Relaxed structures from a DFT study of a Ge vacancy near the interface of SiO2 on Si0.75Ge0.25(001) strained to Si

They can include metastable forms and reference structures, such as a clean host or a free molecule. Learned potentials proposed many of the starting structures, and made any amorphous part.

A periodic cell (Ge19H6O69Si113, charge -2), relaxed in r2SCAN:
207
Lattice="10.8886 0 0 0 10.8886 0 0.5327 0.1803 30.2467" pbc="T T T"
O 2.699 8.162 0.226
O 8.329 2.502 0.361
Si 4.404 4.087 0.682
Si 1.574 7.037 0.718
Si 3.866 9.261 0.676
Si 1.276 1.254 0.761
Si 7.42 7.324 0.817
Si 7.198 1.418 0.916
Si 9.399 3.666 0.878
Si 9.099 9.041 0.861
Si 2.807 5.372 1.888
Si 8.321 5.45 1.985
Si 5.534 8.173 1.981
Si 2.781 10.881 2.028
Si 5.665 2.743 2.11
Si 10.869 8.092 2.129
Si 10.91 2.539 2.235
Si 8.192 10.668 2.31
Si 4.182 1.387 3.343
Si 1.5 4.022 3.332
Si 4.202 6.726 3.294
Si 6.972 4.149 3.433
Si 1.407 9.502 3.395
Si 9.569 1.211 3.574
Si 9.465 6.75 3.589
Si 6.776 9.286 3.67
Si 2.91 2.785 4.737
Ge 0.143 5.389 4.731
Si 2.877 8.165 4.665
Si 8.313 2.761 4.793
Ge 5.773 5.702 4.814
Ge 5.483 10.908 4.787
Ge 10.905 10.707 4.911
Si 7.644 7.573 5.449
Ge 1.499 1.372 6.124
Si 4.306 4.197 6.081
Ge 1.522 6.839 6.118
Ge 6.936 1.403 6.171
Si 9.684 4.079 6.177
Si 9.425 9.297 6.217
Si 4.16 9.511 6.156
Si 8.356 5.707 7.235
Si 5.804 8.231 7.259
Si 0.165 2.753 7.537
Si 5.596 2.838 7.501
Si 2.941 5.498 7.49
Si 0.137 8.2 7.531
Si 2.868 10.915 7.519
Si 8.33 10.905 7.548
Si 7.041 4.264 8.71
Si 4.364 6.929 8.731
Si 4.229 1.446 8.824
Si 1.572 4.116 8.842
Si 9.685 6.811 8.834
Si 9.672 1.417 8.886
Si 1.516 9.558 8.864
Si 6.92 9.572 8.85
Ge 5.559 0.075 10.228
Si 2.922 2.786 10.229
Si 8.336 2.872 10.176
Ge 11.05 5.442 10.224
Ge 5.628 5.502 10.182
Si 2.961 8.245 10.167
Si 8.327 8.204 10.16
Ge 11.023 10.9 10.266
Ge 1.569 1.415 11.637
Ge 6.939 1.507 11.613
Si 4.277 4.132 11.618
Ge 1.591 6.849 11.584
Ge 7.01 6.874 11.638
Si 9.622 9.511 11.599
Si 4.204 9.617 11.636
Si 9.695 4.112 11.654
Si 10.992 8.147 12.94
Si 5.593 8.279 12.947
Si 8.258 10.891 12.921
Si 11.069 2.758 13.003
Si 2.959 5.481 13.006
Si 8.368 5.478 13.044
Si 5.575 2.836 13.102
Si 2.889 10.944 13.092
Si 9.642 1.328 14.215
Si 1.594 4.103 14.349
Si 4.302 6.934 14.328
Si 1.447 9.476 14.276
Si 9.688 6.846 14.437
Si 6.912 9.582 14.371
Si 4.218 1.467 14.51
Si 7.012 4.177 14.454
Si 10.917 10.782 15.557
Si 8.397 2.688 15.662
Si 2.831 8.198 15.662
Ge 11.123 5.451 15.761
Ge 5.795 5.771 15.8
Si 8.297 8.258 15.753
Si 3.045 3.012 15.901
Ge 5.607 10.957 15.863
O 1.085 0.897 16.317
Si 10.1 3.663 16.933
Si 4.229 4.638 17.04
Si 7.324 1.196 17.113
Si 1.838 6.609 17.077
Si 3.989 9.643 17.06
Si 9.433 9.785 17.055
Si 0.823 2.05 17.421
O 2.332 2.666 17.41
Ge 6.961 7.209 17.464
O 3.053 5.645 17.621
O 8.393 10.94 17.63
H 3.069 10.563 17.788
O 5.031 4.013 18.321
H 9.675 4.042 18.294
O 6.822 2.039 18.428
O 1.118 7.237 18.404
O 10.006 8.997 18.389
Si 5.359 8.582 18.583
O 11.211 1.292 18.772
Si 6.33 3.437 19.076
O 7.56 4.502 19.139
Si 10.648 7.701 19.13
O 9.604 6.449 19.186
Si 8.019 6.06 19.362
O 5.951 9.873 19.443
O 4.776 7.558 19.75
Si 10.917 1.284 20.353
O 5.845 3.142 20.58
O 11.066 8.167 20.628
O 9.329 1.227 20.737
O 0.666 2.638 20.932
Si 5.636 10.439 20.928
O 4.638 0.82 20.979
O 7.762 6.334 20.967
O 0.688 10.811 20.956
O 3.259 3.008 21.231
Si 4.718 2.374 21.436
Si 4.582 7.694 21.357
Si 10.919 9.462 21.579
O 7.024 10.944 21.56
O 1.592 4.998 21.652
O 3.062 7.283 21.728
Si 8.584 0.272 21.831
Si 1.791 3.38 21.809
O 4.933 9.231 21.763
O 9.33 9.723 21.796
O 5.543 6.709 22.197
Si 7.035 6.127 22.406
Si 2.337 6.105 22.569
O 6.981 4.569 22.877
O 5.215 2.539 22.971
O 0.739 9.193 22.996
O 8.73 0.916 23.297
O 1.552 2.848 23.313
O 3.461 5.266 23.378
O 7.743 6.969 23.598
O 1.333 6.74 23.655
Si 6.2 3.502 23.829
H 1.985 3.264 24.067
Si 0.657 8.108 24.189
O 10.022 7.781 24.543
Si 8.08 1.186 24.748
O 7.204 2.548 24.659
O 5.321 4.34 24.899
Si 3.904 5.109 24.919
Si 8.583 7.222 24.964
O 7.164 10.796 25.194
O 1.4 8.687 25.478
O 2.725 4.202 25.578
O 4.039 6.564 25.587
O 9.324 1.424 25.746
O 8.733 5.812 25.758
O 7.917 8.355 25.918
O 5.399 8.826 25.996
Si 6.849 9.549 26.203
H 2.81 10.626 26.257
O 0.748 2.673 26.438
Si 4.512 7.648 26.701
Si 2.105 9.431 26.734
Si 10.138 2.208 26.903
Si 2.029 3.549 26.898
O 9.317 3.58 27.205
Si 8.959 5.167 27.238
O 3.196 8.36 27.322
O 3.131 2.591 27.581
O 5.282 4.133 27.666
O 6.894 10.156 27.703
O 5.376 6.816 27.793
O 0.977 9.871 27.803
O 1.629 4.756 27.879
O 10.181 5.981 27.94
O 5.387 1.426 28.033
O 7.582 5.354 28.048
O 10.302 1.142 28.111
Si 4.573 2.799 28.291
Si 6.006 5.426 28.364
Si 6.103 0.175 28.805
Si 0.537 5.456 28.86
Si 10.974 10.737 28.859
O 9.873 9.765 29.534
O 4.992 10.136 29.533
O 1.288 6.656 29.625
H 7.678 7.313 29.616
O 7.159 0.805 29.836
O 10.823 4.312 29.816
O 4.41 3.112 29.862
O 5.764 5.335 29.959
O 1.008 0.351 30.065
H 2.35 2.423 30.068

A periodic cell (Ge19H6O69Si113, charge -2), relaxed in r2SCAN:
207
Lattice="10.8886 0 0 0 10.8886 0 0.5327 0.1803 30.2467" pbc="T T T"
O 2.831 8.203 0.132
O 8.345 2.686 0.274
Si 1.673 7.115 0.611
Si 3.947 9.323 0.642
Si 1.308 1.303 0.749
Si 4.423 4.115 0.685
Si 7.243 1.585 0.842
Si 7.468 7.387 0.793
Si 9.152 9.123 0.796
Si 9.437 3.78 0.871
Si 2.818 5.422 1.855
Si 2.844 0.047 1.999
Si 8.333 5.528 2.002
Si 0.118 8.212 1.981
Si 5.579 8.209 1.957
Si 0.046 2.605 2.209
Si 5.712 2.843 2.155
Si 8.261 10.835 2.16
Si 1.521 4.063 3.334
Si 4.234 6.748 3.28
Si 4.242 1.406 3.359
Si 9.703 6.842 3.386
Si 1.464 9.576 3.366
Si 6.962 4.302 3.522
Si 6.896 9.45 3.48
Si 9.586 1.303 3.552
Si 2.88 8.166 4.633
Si 2.932 2.8 4.742
Ge 0.136 5.416 4.747
Si 8.285 2.816 4.8
Si 8.132 7.876 4.835
Ge 5.534 10.863 4.796
Ge 10.961 10.797 4.869
Ge 5.768 5.896 4.99
Ge 1.524 1.393 6.117
Si 4.293 4.206 6.08
Ge 1.543 6.829 6.123
Si 4.246 9.377 6.141
Si 9.521 9.362 6.111
Ge 6.929 1.408 6.175
Si 9.579 4.176 6.195
Si 8.158 5.702 7.43
Si 5.677 7.847 7.393
Si 10.975 2.747 7.529
Si 5.553 2.811 7.508
Si 2.878 5.419 7.517
Si 10.987 8.156 7.5
Si 2.889 10.833 7.501
Si 8.277 10.817 7.5
Si 4.211 1.385 8.819
Si 6.979 4.161 8.82
Si 6.888 9.397 8.783
Si 1.479 9.509 8.847
Si 9.609 1.345 8.862
Si 1.512 4.048 8.861
Si 4.196 6.812 8.889
Si 9.654 6.782 8.859
Si 2.889 2.716 10.236
Si 8.285 2.757 10.226
Ge 11.01 5.386 10.241
Si 2.839 8.191 10.246
Si 8.307 8.157 10.195
Ge 5.537 10.853 10.179
Ge 5.559 5.414 10.268
Ge 10.988 10.859 10.255
Ge 1.53 1.36 11.647
Ge 6.885 1.391 11.631
Si 9.594 9.473 11.62
Si 4.165 9.561 11.638
Si 4.215 4.047 11.672
Si 9.65 4.048 11.663
Ge 1.508 6.781 11.651
Ge 6.972 6.819 11.66
Si 11.035 2.71 13.016
Si 2.911 5.419 13.045
Si 10.929 8.097 12.985
Si 5.553 8.228 12.963
Si 8.221 10.825 12.954
Si 5.534 2.751 13.123
Si 8.329 5.418 13.063
Si 2.857 10.893 13.101
Si 9.606 1.281 14.226
Si 4.266 6.88 14.344
Si 1.416 9.424 14.291
Si 1.548 4.049 14.383
Si 6.872 9.523 14.398
Si 4.178 1.407 14.536
Si 6.971 4.116 14.466
Si 9.634 6.792 14.471
Si 10.89 10.741 15.564
Si 8.368 2.642 15.675
Si 2.801 8.149 15.679
Ge 11.084 5.408 15.792
Ge 5.766 5.727 15.815
Si 8.255 8.208 15.782
Si 3.017 2.965 15.92
Ge 5.575 10.909 15.887
O 1.056 0.86 16.321
Si 10.065 3.616 16.955
Si 7.297 1.155 17.13
Si 4.204 4.594 17.056
Si 1.811 6.564 17.097
Si 3.954 9.6 17.08
Si 9.405 9.744 17.065
Si 0.799 2.011 17.429
O 2.309 2.62 17.43
Ge 6.924 7.174 17.488
O 3.025 5.597 17.638
O 8.367 10.898 17.642
H 3.028 10.521 17.799
O 5.011 3.973 18.337
H 9.639 3.977 18.322
O 6.808 2.009 18.443
O 1.102 7.202 18.425
O 9.99 8.963 18.397
Si 5.332 8.559 18.602
O 11.198 1.253 18.779
Si 6.317 3.407 19.09
Si 10.629 7.67 19.143
O 7.541 4.479 19.156
O 9.585 6.416 19.19
Si 7.998 6.038 19.368
O 5.928 9.853 19.458
O 4.751 7.54 19.771
Si 10.915 1.258 20.359
O 5.843 3.117 20.596
O 11.041 8.142 20.64
O 9.326 1.202 20.732
O 0.668 2.612 20.937
Si 5.632 10.42 20.948
O 4.637 0.801 21.014
O 7.743 6.342 20.966
O 0.688 10.787 20.962
O 3.259 2.99 21.25
Si 4.564 7.682 21.376
Si 4.718 2.358 21.46
Si 10.92 9.442 21.589
O 7.028 10.919 21.571
O 1.592 4.981 21.657
O 3.041 7.282 21.744
Si 8.587 0.261 21.839
Si 1.787 3.362 21.817
O 4.93 9.214 21.786
O 9.336 9.714 21.832
O 5.525 6.691 22.209
Si 7.025 6.13 22.408
Si 2.33 6.091 22.577
O 6.995 4.569 22.866
O 5.22 2.541 22.992
O 0.767 9.172 22.993
O 8.743 0.944 23.286
O 1.546 2.84 23.324
O 3.47 5.269 23.377
O 7.72 6.985 23.599
O 1.323 6.711 23.669
Si 6.214 3.514 23.83
H 1.986 3.262 24.071
Si 0.658 8.091 24.187
O 10.013 7.789 24.51
Si 8.103 1.213 24.74
O 7.224 2.572 24.664
O 5.349 4.37 24.896
Si 3.932 5.135 24.914
Si 8.578 7.241 24.953
O 7.192 10.818 25.172
O 1.385 8.661 25.487
O 2.762 4.223 25.574
O 4.077 6.595 25.574
O 9.343 1.458 25.741
O 8.728 5.832 25.747
O 7.939 8.381 25.917
O 5.431 8.867 26.002
H 2.841 10.619 26.133
Si 6.884 9.585 26.198
O 0.771 2.71 26.404
Si 4.543 7.682 26.691
Si 2.135 9.457 26.684
Si 10.164 2.255 26.884
Si 2.043 3.587 26.885
O 9.353 3.628 27.2
Si 8.972 5.209 27.232
O 3.224 8.4 27.296
O 3.126 2.639 27.608
O 5.275 4.187 27.661
O 6.952 10.226 27.685
O 1.624 4.808 27.835
O 5.4 6.858 27.794
O 1.046 9.963 27.761
O 10.189 6.049 27.915
O 5.392 1.474 27.956
O 7.597 5.379 28.048
O 10.342 1.208 28.104
Si 4.587 2.84 28.279
Si 6.021 5.464 28.365
Si 6.153 0.271 28.76
Si 0.571 5.556 28.817
Si 11.027 10.797 28.823
O 1.371 6.766 29.514
O 9.921 9.802 29.456
O 5.078 10.223 29.521
H 7.744 7.346 29.592
O 7.18 0.989 29.761
O 10.882 4.471 29.848
O 4.479 3.113 29.864
O 5.781 5.368 29.96
O 1.041 0.396 30.053
H 2.374 2.478 30.059

A periodic cell (Ge19H6O69Si113, charge -1, net moment 1 μB), relaxed in r2SCAN:
207
Lattice="10.8886 0 0 0 10.8886 0 0.5327 0.1803 30.2467" pbc="T T T"
O 2.818 8.122 0.139
O 8.37 2.46 0.355
Si 1.665 7.036 0.622
Si 3.916 9.262 0.636
Si 1.291 1.248 0.744
Si 4.423 4.08 0.662
Si 7.445 7.324 0.787
Si 9.123 9.052 0.822
Si 7.219 1.404 0.913
Si 9.428 3.634 0.854
Si 2.824 5.365 1.874
Si 8.326 5.431 1.927
Si 0.111 8.16 1.969
Si 5.561 8.162 1.959
Si 2.811 10.876 2
Si 5.692 2.756 2.106
Si 0.041 2.525 2.236
Si 8.205 10.639 2.317
Si 4.216 1.37 3.326
Si 1.519 4.011 3.324
Si 4.204 6.735 3.278
Si 9.765 6.671 3.266
Si 6.992 4.178 3.438
Si 1.429 9.524 3.382
Si 9.57 1.205 3.569
Si 6.795 9.221 3.668
Si 2.911 2.748 4.743
Si 2.878 8.17 4.655
Si 8.309 2.761 4.784
Ge 0.175 5.396 4.757
Ge 5.718 5.675 4.819
Ge 5.515 10.879 4.797
Ge 10.873 10.675 4.912
Si 7.306 7.492 5.782
Ge 1.457 1.367 6.121
Si 4.278 4.173 6.1
Ge 1.53 6.863 6.135
Ge 6.939 1.405 6.179
Si 9.645 4.113 6.161
Si 9.385 9.252 6.229
Si 4.123 9.542 6.153
Si 8.311 5.699 7.297
Si 5.672 8.28 7.396
Si 2.833 0.044 7.532
Si 5.581 2.825 7.513
Si 11.017 2.775 7.531
Si 2.915 5.485 7.503
Si 11.015 8.212 7.546
Si 8.33 10.903 7.55
Si 4.205 1.449 8.838
Si 7.005 4.246 8.75
Si 4.299 6.896 8.801
Si 9.653 1.425 8.894
Si 1.542 4.112 8.852
Si 9.671 6.829 8.854
Si 1.499 9.564 8.882
Si 6.92 9.606 8.89
Si 2.899 2.789 10.243
Si 8.32 2.866 10.2
Ge 11.023 5.438 10.235
Ge 5.609 5.494 10.225
Si 8.311 8.212 10.187
Si 2.922 8.251 10.206
Ge 5.53 0.088 10.253
Ge 11.007 10.912 10.278
Ge 6.918 1.512 11.636
Si 4.248 4.128 11.644
Ge 1.555 6.846 11.606
Si 9.607 9.523 11.617
Ge 1.552 1.419 11.654
Si 9.675 4.113 11.673
Ge 6.995 6.879 11.661
Si 4.186 9.617 11.659
Si 8.237 10.896 12.938
Si 11.052 2.761 13.02
Si 2.934 5.484 13.024
Si 10.968 8.152 12.959
Si 5.577 8.282 12.968
Si 5.555 2.839 13.124
Si 8.353 5.481 13.064
Si 2.872 10.949 13.11
Si 9.623 1.333 14.227
Si 4.284 6.934 14.341
Si 1.433 9.477 14.289
Si 1.575 4.105 14.367
Si 6.896 9.586 14.389
Si 4.202 1.467 14.528
Si 6.995 4.182 14.471
Si 9.672 6.849 14.457
Si 10.905 10.788 15.565
Si 8.384 2.693 15.676
Si 2.818 8.201 15.673
Ge 11.107 5.454 15.779
Ge 5.781 5.778 15.813
Si 8.286 8.265 15.766
Si 3.034 3.016 15.914
Ge 5.591 10.959 15.879
O 1.077 0.915 16.3
Si 10.088 3.663 16.949
Si 7.311 1.2 17.126
Si 4.219 4.641 17.053
Si 1.827 6.613 17.088
Si 3.973 9.646 17.074
Si 9.425 9.793 17.07
Si 0.815 2.049 17.426
O 2.323 2.668 17.419
Ge 6.952 7.215 17.471
O 3.042 5.648 17.627
O 8.381 10.945 17.635
H 3.048 10.567 17.792
O 5.022 4.016 18.329
H 9.665 4.039 18.311
O 6.81 2.044 18.436
O 1.112 7.248 18.409
O 9.999 9.003 18.398
Si 5.351 8.588 18.592
O 11.206 1.271 18.761
Si 6.323 3.442 19.086
O 7.553 4.509 19.133
Si 10.642 7.707 19.14
O 9.599 6.454 19.179
Si 8.017 6.062 19.363
O 5.945 9.881 19.442
O 4.778 7.558 19.754
Si 10.92 1.281 20.347
O 5.845 3.15 20.589
O 11.063 8.169 20.635
O 9.332 1.226 20.727
O 0.671 2.644 20.903
Si 5.638 10.444 20.933
O 4.643 0.824 20.986
O 7.76 6.344 20.962
O 0.695 10.814 20.957
O 3.261 3.01 21.231
Si 4.719 2.378 21.444
Si 4.584 7.697 21.362
O 1.596 5.003 21.641
Si 10.927 9.468 21.586
O 7.031 10.943 21.557
O 3.063 7.289 21.728
Si 8.591 0.277 21.827
Si 1.788 3.383 21.795
O 4.939 9.232 21.766
O 9.339 9.73 21.808
O 5.545 6.709 22.2
Si 7.038 6.129 22.403
Si 2.342 6.106 22.563
O 6.995 4.569 22.866
O 5.217 2.546 22.978
O 0.756 9.197 22.998
O 8.737 0.936 23.286
O 1.534 2.849 23.295
O 3.47 5.268 23.368
O 7.747 6.97 23.595
O 1.342 6.737 23.656
Si 6.213 3.509 23.825
H 1.981 3.254 24.047
Si 0.668 8.106 24.184
O 10.031 7.783 24.532
Si 8.084 1.191 24.736
O 7.212 2.556 24.663
O 5.345 4.362 24.894
Si 3.919 5.112 24.905
Si 8.594 7.225 24.953
O 7.168 10.797 25.171
O 1.402 8.679 25.483
O 2.754 4.183 25.559
O 4.04 6.563 25.589
O 9.322 1.414 25.747
O 8.747 5.817 25.754
O 7.931 8.357 25.911
O 5.414 8.829 25.992
Si 6.866 9.551 26.182
H 2.814 10.63 26.241
O 0.769 2.647 26.394
Si 4.524 7.651 26.691
Si 2.118 9.432 26.723
Si 10.158 2.207 26.876
Si 2.046 3.523 26.862
O 9.353 3.586 27.192
Si 8.973 5.167 27.226
O 3.214 8.37 27.317
O 3.142 2.574 27.573
O 5.279 4.142 27.659
O 6.928 10.168 27.683
O 1.626 4.724 27.842
O 5.393 6.822 27.787
O 1 9.874 27.809
O 10.187 5.981 27.949
O 5.423 1.443 28.017
O 7.595 5.338 28.043
O 10.334 1.163 28.104
Si 4.584 2.8 28.273
Si 6.018 5.429 28.347
Si 6.141 0.19 28.775
Si 0.56 5.439 28.828
Si 10.987 10.749 28.84
O 9.859 9.794 29.505
O 5.032 10.155 29.512
O 1.354 6.63 29.569
H 7.697 7.316 29.588
O 7.18 0.808 29.833
O 10.858 4.311 29.818
O 4.422 3.103 29.852
O 5.779 5.334 29.949
H 2.35 2.42 30.047
O 1.003 0.339 30.078

A periodic cell (Ge19H6O69Si113, charge -1, net moment 1 μB), relaxed in r2SCAN:
207
Lattice="10.8886 0 0 0 10.8886 0 0.5327 0.1803 30.2467" pbc="T T T"
O 2.786 8.214 0.137
O 8.343 2.674 0.248
Si 1.654 7.102 0.616
Si 3.918 9.327 0.618
Si 1.296 1.293 0.739
Si 4.409 4.115 0.658
Si 7.241 1.567 0.798
Si 9.448 3.759 0.832
Si 7.46 7.384 0.76
Si 9.149 9.114 0.773
Si 2.825 5.423 1.86
Si 8.331 5.508 1.942
Si 5.561 8.21 1.909
Si 2.83 0.043 1.996
Si 0.094 8.201 1.992
Si 5.697 2.805 2.097
Si 8.28 10.844 2.128
Si 0.05 2.608 2.202
Si 4.221 1.416 3.344
Si 1.511 4.075 3.334
Si 4.26 6.751 3.266
Si 6.98 4.234 3.433
Si 9.667 6.8 3.37
Si 6.839 9.509 3.404
Si 1.472 9.554 3.365
Si 9.603 1.29 3.541
Si 2.901 8.151 4.639
Si 2.94 2.826 4.737
Si 8.092 7.971 4.724
Si 8.29 2.797 4.777
Ge 0.122 5.421 4.757
Ge 5.518 10.891 4.787
Ge 5.862 5.842 4.879
Ge 10.967 10.782 4.861
Ge 1.529 1.398 6.115
Si 4.341 4.234 6.074
Ge 1.542 6.834 6.121
Si 4.266 9.386 6.136
Si 9.5 9.364 6.125
Ge 6.932 1.413 6.169
Si 9.559 4.17 6.187
Si 5.553 2.802 7.511
Si 10.981 2.76 7.538
Si 2.907 5.443 7.506
Si 8.133 5.616 7.523
Si 5.721 7.979 7.503
Si 10.975 8.147 7.499
Si 2.891 10.831 7.511
Si 8.287 10.847 7.511
Si 4.202 1.392 8.827
Si 1.475 9.502 8.849
Si 9.63 1.357 8.877
Si 1.529 4.07 8.855
Si 6.954 4.107 8.884
Si 4.226 6.817 8.897
Si 9.637 6.79 8.873
Si 6.921 9.485 8.864
Si 2.886 2.729 10.246
Ge 11.016 5.395 10.246
Si 8.317 8.172 10.231
Ge 5.529 10.901 10.228
Si 8.303 2.74 10.268
Ge 5.561 5.416 10.301
Si 2.851 8.197 10.25
Ge 11.002 10.86 10.268
Si 9.611 9.482 11.645
Ge 1.536 1.367 11.659
Ge 6.893 1.405 11.679
Si 4.211 4.051 11.694
Si 9.663 4.056 11.679
Ge 1.518 6.787 11.658
Ge 6.978 6.827 11.682
Si 4.166 9.569 11.654
Si 11.043 2.714 13.034
Si 10.945 8.101 13.001
Si 5.555 8.236 12.98
Si 8.229 10.825 12.98
Si 2.91 5.426 13.063
Si 8.339 5.425 13.08
Si 2.861 10.902 13.118
Si 5.537 2.768 13.152
Si 9.61 1.289 14.244
Si 1.424 9.43 14.308
Si 1.553 4.053 14.402
Si 4.269 6.886 14.36
Si 6.878 9.525 14.418
Si 6.979 4.129 14.488
Si 9.647 6.796 14.487
Si 4.184 1.413 14.554
Si 10.898 10.748 15.578
Si 8.375 2.649 15.695
Si 2.808 8.156 15.695
Ge 11.09 5.409 15.811
Ge 5.772 5.737 15.831
Si 8.267 8.212 15.797
Si 3.024 2.969 15.939
Ge 5.581 10.913 15.901
O 1.069 0.877 16.313
Si 10.074 3.618 16.977
Si 7.301 1.16 17.146
Si 4.21 4.6 17.071
Si 1.817 6.571 17.114
Si 3.959 9.608 17.092
Si 9.415 9.751 17.084
Si 0.807 2.008 17.442
O 2.316 2.623 17.444
Ge 6.935 7.178 17.499
O 3.031 5.603 17.647
O 8.371 10.902 17.649
H 3.031 10.53 17.804
O 5.021 3.979 18.345
H 9.644 3.983 18.339
O 1.108 7.211 18.436
O 9.996 8.967 18.411
O 6.81 2.011 18.454
Si 5.339 8.564 18.61
O 11.202 1.225 18.774
Si 6.322 3.41 19.105
O 7.548 4.48 19.161
O 9.592 6.42 19.194
Si 10.635 7.675 19.161
Si 8.008 6.036 19.381
O 5.935 9.856 19.461
O 4.752 7.539 19.765
Si 10.918 1.25 20.358
O 5.843 3.119 20.607
O 9.328 1.192 20.725
O 11.045 8.145 20.656
O 0.666 2.616 20.909
O 4.644 0.8 21.018
O 7.75 6.343 20.973
Si 5.637 10.418 20.955
O 0.697 10.788 20.975
O 3.256 2.984 21.243
Si 4.562 7.678 21.372
Si 4.715 2.356 21.466
O 1.589 4.98 21.639
Si 10.93 9.445 21.609
O 7.034 10.907 21.578
O 3.037 7.281 21.733
Si 8.592 0.261 21.843
Si 1.782 3.361 21.801
O 4.931 9.208 21.784
O 9.347 9.718 21.855
O 5.52 6.679 22.196
Si 7.019 6.123 22.409
Si 2.328 6.086 22.563
O 6.996 4.561 22.863
O 5.211 2.541 22.998
O 0.78 9.172 23.01
O 8.741 0.965 23.282
O 1.526 2.838 23.305
O 3.471 5.261 23.357
O 7.697 6.978 23.608
O 1.33 6.703 23.666
Si 6.211 3.513 23.831
H 1.977 3.248 24.052
Si 0.655 8.075 24.188
O 10.006 7.766 24.485
Si 8.095 1.214 24.736
O 7.214 2.571 24.674
O 5.35 4.38 24.892
Si 3.925 5.13 24.895
Si 8.574 7.233 24.947
O 7.188 10.812 25.156
O 2.759 4.207 25.549
O 1.354 8.628 25.514
O 4.048 6.587 25.566
O 9.33 1.447 25.749
O 8.725 5.829 25.752
O 7.947 8.379 25.914
O 5.431 8.848 25.961
H 2.819 10.607 26.086
Si 6.877 9.574 26.17
O 0.757 2.711 26.395
Si 4.537 7.678 26.666
Si 2.132 9.451 26.671
Si 10.155 2.25 26.88
Si 2.035 3.586 26.859
O 9.343 3.62 27.208
Si 8.962 5.2 27.232
O 3.235 8.412 27.289
O 3.11 2.635 27.594
O 5.263 4.186 27.65
O 6.921 10.207 27.664
O 1.629 4.821 27.804
O 5.396 6.859 27.774
O 1.072 9.974 27.773
O 10.174 6.036 27.934
O 5.383 1.478 27.951
O 10.345 1.206 28.106
O 7.588 5.372 28.053
Si 4.57 2.841 28.26
Si 6.009 5.465 28.345
Si 6.135 0.26 28.732
Si 0.574 5.537 28.8
Si 11.025 10.792 28.815
O 9.922 9.78 29.437
O 1.359 6.741 29.53
O 5.048 10.231 29.508
H 7.735 7.352 29.561
O 7.185 0.95 29.735
O 4.447 3.12 29.846
O 10.919 4.422 29.823
O 5.761 5.376 29.945
H 2.366 2.446 30.03
O 0.998 0.379 30.085
